Rb3NbSe3Te [R3m] by MACE-MPA-0 (machine-learned potential) -> modulus of rigidity (Hill average) 5.09 GPa, aggregate Young's modulus Y (VRH) 13.77 GPa, elastic stiffness constant C11 17.35 GPa, elastic stiffness constant C12 12.99 GPa, elastic stiffness constant C13 13.33 GPa, elastic stiffness constant C33 31.00 GPa
VCr2Co6Al3 [Immm] by PET-OMat-S (machine-learned potential) -> modulus of rigidity (Hill average) 100.2 GPa, aggregate Young's modulus Y (VRH) 256.5 GPa, max. Γ phonon freq. (computed cell) 380.1 1/cm, alloy formation enthalpy from the Fm-3m parent compounds CrCo2Al and VCo2Al -7.782 meV per atom, Poisson's ratio νH in the Hill approximation 0.280, polycrystalline longitudinal sound velocity 6.851 km s⁻¹
Ca3SnSe4 [Cmmm] by PET-OMAD-S (machine-learned potential) -> modulus of rigidity (Hill average) 30.01 GPa, aggregate Young's modulus Y (VRH) 75.33 GPa, Poisson's ratio νH in the Hill approximation 0.255, polycrystalline longitudinal sound velocity 4.523 km s⁻¹, vt (polycrystal) 2.593 km s⁻¹, elastic-constant Debye temperature TD 290.2 K
SnZnTe2 [P3m1] by LDA -> modulus of rigidity (Hill average) 12.17 GPa, aggregate Young's modulus Y (VRH) 31.80 GPa, elastic stiffness constant C11 63.35 GPa, elastic stiffness constant C12 28.16 GPa, elastic stiffness constant C13 13.62 GPa, elastic stiffness constant C33 31.03 GPa